crystal & space group & system & functional & remark & result \\
\hline
Ti4BiN2S(11-20) surface & P-6m2 & 8.0 Å thick layer & r2SCAN & - & mean distance to the nearest neighbour 2.195 Å; distance between the film's outermost nuclei 7.734 Å; shortest distance between two atoms 1.963 Å \\
InAlTe3 & R3m & - & HSE12 & - & density of states within about 0.2 eV of the Fermi level 0.122 states/eV per atom \\
Li2TlAsS4 & I-42m & (100) surface, 9.9 Å film & HSE12+SOC & doubtful: it includes the strain energy of another functional's geometry & surface energy 0.24 J/m² \\
SrCuF4 & I4/mcm & Cu-site Li (LiCu), 1/4 substitution & PBEsol & - & net spin moment of the cell 2 μB; largest spin moment on one atom 0.531 μB \\
Pb7S6Te & R-3m & - & PET-MAD-S 1.6 (machine-learned potential) & - & shear modulus (Hill average) 25.89 GPa; Young's modulus (Hill average) 66.84 GPa; elastic constant C11 86.30 GPa; elastic constant C12 30.70 GPa; elastic constant C13 42.89 GPa; elastic constant C33 73.90 GPa \\
WN & Pm-3m & - & PBEsol & - & calculated band gap 0.00 eV \\
ordered Hf0.8Zr0.2Se2 & C2/m & - & r2SCAN+D3(BJ) & - & calculated smallest direct gap 1.109 eV \\
SrFeO6I & P312 & neutral O vacancy defect (VO), supercell of 27 atoms & revTPSS & not the ground state & net spin moment of the cell 3 μB; largest spin moment on one atom 1.006 μB \\